Crystal & Symmetry & Case & Functional & Remark & Result \\
\hline
monoclinic BaAu₂Sb₂ (barium gold antimonide) & P2₁/m & (11-2)-oriented surface, terminated by Au over Sb & r2SCAN+rVV10 & - & displacement of surface gold atoms away from the middle of the slab -0.51 angstrom \\
LaDyO₃ & Ia-3 & random mixed crystal & DFT-HSE06 & 4f levels left out & calculated VBM–CBM gap 5.1 eV \\
monoclinic ordered Hf₀.₅Zr₀.₅O₂ & Pc & La_Zr-Ta_Hf associate, an ordered alloy & DFT-HSE06 & - & association energy (energy released on pairing) for La_Zr (q = 0) + Ta_Hf (q = +1) → (La_Zr-Ta_Hf) (q = +1) 0.15 eV; association energy (energy released on pairing) for La_Zr (q = -1) + Ta_Hf (q = +1) → (La_Zr-Ta_Hf) (q = 0) 0.32 eV; association energy (energy released on pairing) for La_Zr (q = -1) + Ta_Hf (q = 0) → (La_Zr-Ta_Hf) (q = -1) 0.18 eV \\
TiSe & Pnma & (101) surface, ending in Se over Ti2Se & DFT-r2SCAN & - & E_vac − E_F 3.9 eV \\
Co2PdNb4Se12 & C2/m & (100) surface, ending in Se (out of NbSe) over half a plane of Se, Nb, Co, half a plane of Se, NbSe (out of NbSe2) and Se & r2SCAN+rVV10 & - & displacement of surface selenium atoms away from the middle of the slab -0.23 angstrom \\
BaPuO3 & Pnma & (010) surface, ending in BaO over O, from the bulk band edges & DFT-r2SCAN & - & electron affinity 1.3 eV \\
trigonal La₂O₂Se & P-3m1 & (0001)-oriented surface, terminated by O over La, from the bulk band edges & DFT-r2SCAN & - & IP 4.6 eV \\
rhombohedral Ni₃AuSi₆ (nickel gold silicide) & R-3m & (01-12)-oriented surface, terminated by Si over Si and NiSi & DFT-r2SCAN & - & E_vac − E_F 4.9 eV \\